formula	symmetry	system	functional	remark	result	experimental value
NiCo$_2$Fe$_3$	No. 65	+2% biaxial strain in the (001) plane	PBE	-	a 3.973 angstrom; cell parameter along the b axis 11.93 angstrom; length of lattice vector c 2.917 angstrom; D$_{calc}$ 8.263 g/cm3; ⟨d$_{NN}$⟩ 2.457 angstrom; d$_{min}$(Ni–first shell) 2.465 angstrom	-
Ga$_2$AgLiS$_4$	No. 121	+1.2% biaxial strain in the (001) plane	PBEsol	-	calculated lowest direct bandgap 1.383 eV	-
hexagonal cesium magnesium chloride	-	-	PBE	-	softest optical mode frequency at q = 0 (negative if unstable) 30.05 cm-1; one-third of the trace of the high-frequency dielectric tensor 2.624; directionally averaged long-wavelength refractive index 1.620; optical anisotropy Δn (n$_e$ − n$_o$) 0.017	-
α-cristobalite-like carbon dioxide	-	-	CHGNet 0.3.0 (machine-learned potential)	-	B$_0$ 100 GPa	CO2 (Pa-3): bulk modulus = 6.35 GPa (150 K, adiabatic)
WMoCuAl5 intermetallic	P4/mmm	-	EAM (force field)	without LO-TO splitting	ω$_{max}$(Γ) 288 cm-1	-
monoclinic Nb6C5	C2/m	-	LDA	-	electronic DOS in a window of about ±0.4 eV centered on the Fermi energy 0.337 states/eV per atom	-
ordered GaTe$_{0.25}$Se$_{0.75}$	No. 156	-0.5% uniaxial strain along [0001]	PBEsol	-	calculated lowest direct bandgap 0.313 eV	-
Pb$_2$BaS$_3$	No. 164	-	AM05	doubtful	hole eff. mass (directional harmonic avg.) 0.281 m_e	-
NbZrHf$_2$O$_8$	No. 3	-	MACE-MPA-0 (machine-learned potential)	-	ΔE$_f$ -3.4 eV per atom	-
YLa	No. 187	+2.4% biaxial strain in the (0001) plane	LDA	-	calculated E$_{gap}$ 0.0 eV	unstrained YLa (phase not stated): band gap = 0 eV (a metal, no gap)
Au$_4$NF	No. 215	at 10 GPa	PET-MAD-S 1.6 (machine-learned potential)	-	volume 17 Å3/atom	-
Pd$_2$Pt$_3$Co$_5$	No. 10	spins alternating (010) planes	LDA (VWN)	-	electronic DOS in a window of about ±0.4 eV centered on the Fermi energy 1.685 states/eV per atom; max. atomic spin moment m$_s$ 1.621 μ_B	-